First-principles data

Formula, Space group, Theory, Result
zinc beryllium telluride (ZnBe2Te3), No. 9, Boltzmann equation in r²SCAN+rVV10, "ratio of coherence conductivity κ_c to total lattice thermal conductivity κ_L at room temperature (BTE with the r2SCAN functional) 0.55 %; ratio of κ_L in the most conductive direction to that in the least conductive at room temperature (Boltzmann transport, r²SCAN) 1.17; lattice thermal conductivity along the least conductive direction at room temperature (BTE, r2SCAN) 16.70 W m-1 K-1; mean relative phonon linewidth at room temperature (BTE, r2SCAN) 0.49 %; mean phonon thermal conductivity κ_ph at room temperature calculated using r2SCAN with van der Waals corrections 18.2 W m-1 K-1"
CdAsP, No. 24, Boltzmann equation in r²SCAN+rVV10, "ratio of coherence conductivity κ_c to total lattice thermal conductivity κ_L at room temperature (BTE with the r2SCAN functional) 2.00 %; ratio of κ_L in the most conductive direction to that in the least conductive at room temperature (Boltzmann transport, r²SCAN) 1.77; lattice thermal conductivity along the least conductive direction at room temperature (BTE, r2SCAN) 3.47 W m-1 K-1; mean relative phonon linewidth at room temperature (BTE, r2SCAN) 1.50 %; mean phonon thermal conductivity κ_ph at room temperature calculated using r2SCAN with van der Waals corrections 4.6 W m-1 K-1"
barium zinc sulfide (Ba2ZnS3), No. 62, Boltzmann equation in r²SCAN+rVV10, "ratio of coherence conductivity κ_c to total lattice thermal conductivity κ_L at room temperature (BTE with the r2SCAN functional) 7.10 %; ratio of κ_L in the most conductive direction to that in the least conductive at room temperature (Boltzmann transport, r²SCAN) 1.35; lattice thermal conductivity along the least conductive direction at room temperature (dispersion-corrected r2SCAN) 1.90 W m-1 K-1; mean relative phonon linewidth at room temperature (BTE, r2SCAN) 2.03 %; direction-averaged lattice contribution to the thermal conductivity at room temperature from Boltzmann transport theory at the r2SCAN level 2.21 W m-1 K-1"
Ag2InAlSe2S2, No. 5, Boltzmann equation in r²SCAN, "ratio of coherence conductivity κ_c to total lattice thermal conductivity κ_L at room temperature (BTE with the r2SCAN functional) 20.50 %; ratio of κ_L in the most conductive direction to that in the least conductive at room temperature (Boltzmann transport, r²SCAN) 1.31; lattice thermal conductivity along the least conductive direction at room temperature (BTE, r2SCAN) 0.48 W m-1 K-1; mean relative phonon linewidth at room temperature (BTE, r2SCAN) 5.14 %; direction-averaged lattice contribution to the thermal conductivity at room temperature from Boltzmann transport theory at the r2SCAN level 0.55 W m-1 K-1"